Y16TaMo15O48 in P-1, #2; r2SCAN+U; site magnetic moment (max.): 1.68 Bohr magnetons; magnetisation μ0M: 0.01 T; energy gain of the FM state over the most stable alternative spin configuration: -49 meV per magnetic atom
MnFe7(AsO4)8 in Pm; r2SCAN+U (remark: the magnetic order is undecided); site magnetic moment (max.): 3.97 Bohr magnetons; magnetisation μ0M: 0.02 T; energy gain of the FM state over the most stable alternative spin configuration: -54 meV per magnetic atom
Ti5Sn in Cmmm, #65; r²SCAN; site magnetic moment (max.): 0.98 Bohr magnetons; magnetisation μ0M: 0.00 T; absolute DOS spin polarization at EF: 0.00 %; energy gain of the FM state over the most stable alternative spin configuration: -40 meV per magnetic atom
Mo2CrB2 in P4/mbm, #127; r²SCAN; site magnetic moment (max.): 1.26 Bohr magnetons; magnetisation μ0M: 0.00 T; absolute DOS spin polarization at EF: 0.00 %; energy gain of the FM state over the most stable alternative spin configuration: -24 meV per magnetic atom
KGdSiS4 in P21/m, #11; r²SCAN (remark: the magnetic order is undecided); site magnetic moment (max.): 6.98 Bohr magnetons; magnetisation μ0M: 0.00 T; energy gain of the FM state over the most stable alternative spin configuration: 0.0 meV per magnetic atom
TiBi2 in I4/mcm; r²SCAN; site magnetic moment (max.): 0.80 Bohr magnetons; magnetisation μ0M: 0.00 T; absolute DOS spin polarization at EF: 0.00 %; energy gain of the FM state over the most stable alternative spin configuration: -23 meV per magnetic atom
Tl4Nb4O13 in R3m, #160; r²SCAN; site magnetic moment (max.): 0.57 Bohr magnetons; magnetisation μ0M: 0.08 T; absolute DOS spin polarization at EF: 11 %
FeHg7As8P8 in P1, #1; r2SCAN+rVV10 (remark: the magnetic order is undecided); site magnetic moment (max.): 2.47 Bohr magnetons; magnetisation μ0M: 0.05 T; absolute DOS spin polarization at EF: 26 %; energy gain of the FM state over the most stable alternative spin configuration: 0.0 meV per magnetic atom